Computed values

HSE run on ScCu₂Au₂Sn in Imm2 finished: density of states within about 0.4 eV of the Fermi energy = 0.421 states/eV per atom, highest phonon frequency at q = 0 for the cell used in the calculation = 258.1 1/cm
r²SCAN run on KRb₃SeSO₆ in P3m1 finished: E_f = -1.7 eV per atom
GGA-PBEsol run on TiAuB in P-3m1 finished: density of states within about 0.2 eV of the Fermi energy = 0.426 states/eV per atom, shear modulus (VRH average) = 90.08 GPa, Young's modulus E in the Hill approximation = 231.9 GPa, elastic tensor component C11 = 322.1 GPa, elastic tensor component C12 = 94.65 GPa, elastic tensor component C13 = 122.9 GPa
LDA run on ScZrRuRh in F4̄3m finished: elastic tensor component C44 = 65.56 GPa, Hill-averaged Poisson ratio = 0.332, longitudinal wave velocity of the polycrystalline aggregate = 5.670 km s⁻¹, transverse elastic wave velocity in the polycrystal = 2.843 km s⁻¹, Θ_D (elastic) = 375.9 K
EAM (force field) run on AgCuAl₆ in P4/mmm finished: softest optical mode frequency at q = 0 (negative if unstable) = 90.41 1/cm
r²SCAN run on γ'-MoC in P63/mmc, at 8 GPa finished: density of states within about 0.2 eV of the Fermi energy = 0.328 states/eV per atom
PET-OMAD-S (machine-learned potential) run on LiCa₂NTe in P4/mmm finished: softest optical mode frequency at q = 0 (negative if unstable) = 106.7 1/cm, lattice thermal conductivity at 300 K, averaged over x, y and z = 4.793 W/m·K, lattice thermal conductivity κ_⊥ (normal to c) at 300 K = 5.100 W/m·K, lattice contribution to the c-axis thermal conductivity at 300 K = 4.179 W/m·K, direction-averaged lattice contribution to the thermal conductivity at 300 K with every element isotopically pure = 4.910 W/m·K
GGA-PBEsol run on K₂HfWO₆ in Fm3̄m (remark: without LO-TO splitting) finished: highest phonon wavenumber at q = 0 (without LO–TO splitting) = 911 1/cm